Computed values

When L11 CuNi(101̄0) (R3̄m, #166) (5.7 Å film) is calculated with PET-OMat-S (machine-learned potential), the surface energy is 2.1 J/m2.